Computed values

- LaAg₃Ga [Cm]: r2SCAN reflectivity (450 nm) 45 %, reflectivity (550 nm) 57 %, reflectivity (633 nm) 64 %, reflectivity (650 nm) 64 %
- Ca₆CuN [C2/m]: r2SCAN+rVV10 reflectivity (450 nm) 30 %, reflectivity (550 nm) 53 %, reflectivity (633 nm) 59 %, reflectivity (650 nm) 60 %
- Pt₈Si [I4/mmm]: r2SCAN reflectivity (450 nm) 61 %, reflectivity (550 nm) 65 %, reflectivity (633 nm) 66 %, reflectivity (650 nm) 67 %
- SmCH [C2/m]: r2SCAN reflectivity (450 nm) 44 %, reflectivity (550 nm) 49 %, reflectivity (633 nm) 49 %, reflectivity (650 nm) 49 %